DFT results

Within r²SCAN, TiTaW2Mo4 (R-3m, rhombohedral) is found to have an electron-phonon resistivity at 300 K of 6 μΩ-cm.
Within GGA-PBEsol, Ta4GaC2P (P-6m2, hexagonal) is found to have an electron-phonon resistivity at 300 K of 20 μΩ-cm.
Within GGA-PBEsol, Pd2Au (C2/c, monoclinic) is found to have an electron-phonon resistivity at 300 K of 17 μΩ-cm.
Within r²SCAN, CoNi3Si8 (Pm-3m, cubic) is found to have an electron-phonon resistivity at 300 K of 8 μΩ-cm.
BaAuAgGe2 (I-4m2, tetragonal) was studied in r²SCAN, where its electron-phonon resistivity at 300 K equals 21 μΩ-cm.
Within GGA-PBEsol, VRh2Ir (Ama2, orthorhombic) is found to have an electron-phonon resistivity at 300 K of 12 μΩ-cm.
Zr4N3 (I4/mmm, tetragonal) was studied in r²SCAN, where its electron-phonon resistivity at 300 K equals 46 μΩ-cm.
Within GGA-PBEsol, Ta2CoAl3 (R-3m) (at 2.5 GPa) is found to have an electron-phonon resistivity at 300 K of 35 μΩ-cm.
Within GGA-PBEsol, white tin (tin) (under uniaxial strain of -3.6% in the [100] direction, other dimensions fixed) is found to have an electron-phonon resistivity at 300 K of 9 μΩ-cm. In the lab, unstrained Sn (β (white tin), I41/amd) shows a resistivity of 11 μΩ cm (273 K).
RhCuAl6 (P4/mmm, tetragonal) was studied in r²SCAN, where its electron-phonon resistivity at 300 K equals 15 μΩ-cm.
Within r²SCAN, Zr2AlIn (Pmmm, orthorhombic) is found to have an electron-phonon resistivity at 300 K of 21 μΩ-cm.
Within r²SCAN, Ta2SiGe3 (Cm, monoclinic) is found to have an electron-phonon resistivity at 300 K of 11 μΩ-cm. In the lab, TaGe1.5Si0.5 (alloy, P6222) shows a resistivity of 46 μΩ cm (298 K).
Within r²SCAN, Mg2AlSn (I4/mmm, tetragonal) is found to have an electron-phonon resistivity at 300 K of 7 μΩ-cm.
Within r²SCAN, Nb4WMo (P-3m1, trigonal) is found to have an electron-phonon resistivity at 300 K of 11 μΩ-cm.
Sc3InB4 (Pmmm, orthorhombic) was studied in GGA-PBEsol, where its electron-phonon resistivity at 300 K equals 18 μΩ-cm.
Y3AlN (Pm-3m, cubic) (biaxially strained by +1.6% in the (111) plane, cell otherwise fixed) was studied in GGA-PBEsol, where its electron-phonon resistivity at 300 K equals 25 μΩ-cm.
Within r²SCAN, ZrTiCSe (P-6m2) is found to have an electron-phonon resistivity at 300 K of 23 μΩ-cm.
Within r²SCAN, CoPtAl2 (Pmc21, orthorhombic) is found to have an electron-phonon resistivity at 300 K of 20 μΩ-cm.
HfTi2 (P-6m2, hexagonal) was studied in r²SCAN, where its electron-phonon resistivity at 300 K equals 62 μΩ-cm.
Within GGA-PBEsol, BaPd2Si (R-3m) is found to have an electron-phonon resistivity at 300 K of 18 μΩ-cm.
HfPdCu4 (F-43m, cubic) was studied in r²SCAN, where its electron-phonon resistivity at 300 K equals 20 μΩ-cm.
SrPtP (P-6m2, hexagonal) was studied in GGA-PBEsol, where its electron-phonon resistivity at 300 K equals 28 μΩ-cm.
Within r²SCAN, Pt2CuAl (P4/mmm, tetragonal) is found to have an electron-phonon resistivity at 300 K of 11 μΩ-cm.
Hf3ZrC2N2 (Cmmm, orthorhombic) was studied in r²SCAN, where its electron-phonon resistivity at 300 K equals 14 μΩ-cm.
Within GGA-PBEsol, Mo2RuNi (Pmm2, orthorhombic) is found to have an electron-phonon resistivity at 300 K of 30 μΩ-cm.
Within r²SCAN, HfPtAgCu (I-4m2, tetragonal) (same cell size and shape as HfPtPdCu) is found to have an electron-phonon resistivity at 300 K of 27 μΩ-cm.
MgZr2Zn (P4/mmm, tetragonal) was studied in r²SCAN, where its electron-phonon resistivity at 300 K equals 33 μΩ-cm.
Ti5CuAl4 (P4/mmm) was studied in r²SCAN, where its electron-phonon resistivity at 300 K equals 24 μΩ-cm.
Ta2NbIr (Fm-3m, cubic) was studied in GGA-PBEsol, where its electron-phonon resistivity at 300 K equals 17 μΩ-cm.
Within r²SCAN, BaCuGa3 (I4mm, tetragonal) is found to have an electron-phonon resistivity at 300 K of 24 μΩ-cm.
Sr2IrGa (R3m) was studied in GGA-PBEsol, where its electron-phonon resistivity at 300 K equals 33 μΩ-cm.
Zr3Nb3Ir2 (R32, rhombohedral) (same cell size and shape as Ti3Nb3Ir2) was studied in GGA-PBEsol, where its electron-phonon resistivity at 300 K equals 25 μΩ-cm.